First-principles data

## Sn3CuOs2Nb3 [Imm2]
HSE06 results
calculated minimum direct band gap: 1.20 eV